{"formula": "monoclinic B₂Mn₄TaTi", "sg": "C2/m", "case": "m/n superlattice, m = 2, n = 2", "xc": "PBEsol", "density of electronic states g(E) within roughly 0.4 eV on either side of the Fermi level [states/eV per atom]": 0.838, "DOS spin polarization near EF [%]": 0.89, "largest local magnetic moment (spin contribution) [μB]": 0.361}
{"formula": "orthorhombic Nb₂NiPt", "sg": "Pmm2", "case": "m/n superlattice, m = 1, n = 1", "xc": "LDA", "density of electronic states g(E) within roughly 0.4 eV on either side of the Fermi level [states/eV per atom]": 0.953}